Computed values

clean α-quartz SiO2(0001) with its dangling bonds closed by Si-O-Si linkages, reaction GaMe3 → GaMe2* + Me* (dissociative adsorption), 1.44 nm² cell
functional: HSE06-D3(BJ)//r²SCAN+rVV10
remark: r2SCAN+rVV10 missed its lab check on barriers; may be largely strain
intrinsic activation energy (adsorbed state to transition state): 3.04 eV
transition-state energy relative to the separated reactants: 2.48 eV
overall activation energy (maximum energy increase from any state to any later state): 3.04 eV

Ge(110):H, reaction Si2H6(g) + H* → Si2H5* + H2(g) (exchange with a surface group; the molecule's Si atom gives one of its own H atoms to the leaving group, and takes the surface's) at a surface Ge atom, 1.36 nm² cell
functional: ωB97M-V//r²SCAN+rVV10 with a CCSD(T) cluster correction
remark: not checked against measurements
ΔE‡ (from the adsorbed state): 2.27 eV
transition-state energy relative to the separated reactants: 2.00 eV
ΔE‡_rev (adsorbed products): 2.44 eV
energetic span of the reaction path, desorption included (largest rise from any state to a later one): 2.27 eV